Calculated properties

Cu2PtRuO5 (P2/m) / r2SCAN meta-GGA / ρ: 8.23 g/cc / formation energy with respect to competing phases: 110 meV per atom / cohesive energy per atom: 4.53 eV per atom / electronic DOS g(EF): 0.30 per eV per atom
VYO₄ (P2₁/c), (100) surface plane / r2SCAN meta-GGA / surface formation energy: 0.59 J m-2
Tc2OBr2Cl4 (C2/m) / HSE06 hybrid DFT / calculated band-gap energy: 1.65 eV
TaHfN₃ (Ibca) / r2SCAN meta-GGA / calculated band-gap energy: 1.61 eV
AlTiSc₂ (I4/mmm) / r2SCAN meta-GGA / largest atomic magnetic moment: 1.22 Bohr magnetons / μ0M: 0.00 T / magnitude of the spin polarisation of the Fermi-level density of states: 0.00 % / energy of the lowest non-ferromagnetic order relative to the ferromagnetic state: -83 meV per magnetic atom
CoSr₂Se₄ (P2₁/c) / r2SCAN meta-GGA (remark: the magnetic order is undecided) / largest atomic magnetic moment: 1.87 Bohr magnetons / μ0M: 0.13 T / magnitude of the spin polarisation of the Fermi-level density of states: 99 % / energy of the lowest non-ferromagnetic order relative to the ferromagnetic state: 0.0 meV per magnetic atom
Nb2Fe (P42/mnm) / DFT (PBEsol) / heat of formation: -0.05 eV per atom
TaInS₄ (P6₃/mmc) / r2SCAN+rVV10 / ρ: 5.58 g/cc / formation energy with respect to competing phases: 250 meV per atom / cohesive energy per atom: 4.58 eV per atom / electronic DOS g(EF): 0.61 per eV per atom
LiBH₄ (P4₂/n), (110) surface plane / r2SCAN meta-GGA / surface formation energy: 0.10 J m-2
Al₃Cr₃C (Fd3̄m) / DFT (PBEsol) (remark: the magnetic order is undecided) / largest atomic magnetic moment: 0.23 Bohr magnetons / μ0M: 0.00 T / magnitude of the spin polarisation of the Fermi-level density of states: 0.00 % / energy of the lowest non-ferromagnetic order relative to the ferromagnetic state: -1 meV per magnetic atom
AlInFe₂Ag₄O₈ (C2/m) / r2SCAN meta-GGA / ρ: 6.69 g/cc / formation energy with respect to competing phases: 30 meV per atom / cohesive energy per atom: 4.48 eV per atom
Sr₃As₂ (Pnma) / r2SCAN meta-GGA / heat of formation: -1.32 eV per atom; vs measured: Sr3As2 (phase not stated): formation enthalpy = -147.3 kcal/mol (298 K)
Al₃Mn (I4/mmm) / r2SCAN meta-GGA / ρ: 3.92 g/cc / cohesive energy per atom: 3.72 eV per atom / electronic DOS g(EF): 0.397 per eV per atom; vs measured: Al3Mn (phase not stated): density = 3.896 g/cm³ (X-ray)
MoYSe₃ (Pnma) / r2SCAN+rVV10 / net magnetization: 0.00 μB per atom
AuCr2SbO4 (P3) / r2SCAN+U+rVV10 / ρ: 7.51 g/cc / formation energy with respect to competing phases: 41 meV per atom / electronic DOS g(EF): 0.04 per eV per atom
WTa₂Si (P4₂/nbc), (310) surface plane / r2SCAN meta-GGA / surface formation energy: 2.86 J m-2